Computed values

With HISS, we obtain for TiIn7As5Sb3 in Cm (far pair) (remark: doubtful: it includes the strain energy of another functional's geometry) a pair interaction energy E_int (negative values indicate attraction) of -0.201 eV.
Calculations on a neutral S vacancy (site 1 of 2) in K2PdS2 in Cmc21 (30-atom cell) with TASK yield a computed maximum bandgap in the neighbourhood of the Fermi energy of 1.041 eV and a computed energy gap between occupied and unoccupied states of 1.041 eV.